Calculated properties

We ran PBEsol on InAgCs2Cl4F2 in I4/mmm (remark: doubtful: the cell and its end members may not have kept one structure) and found that its ΔH_mix relative to Cs2AgInCl6 (Fm-3m) and Cs2AgInF6 (Fm-3m) is 22.70 meV atom⁻¹.